Computed values

Zr2Ru3Si [R-3m, No. 166]; DFT (r2SCAN); atomic volume 16.0 Å³ per atom
Ba2ReH7 [Cm, No. 8], (001) plane strained biaxially by +1.6%; DFT (r2SCAN); atomic volume 14.7 Å³ per atom
LaCu2BiO2Se2 [P4mm, No. 99]; hybrid DFT (HSE06); atomic volume 17.8 Å³ per atom
Rh3Pt [Cmmm]; DFT (PBEsol); atomic volume 13.9 Å³ per atom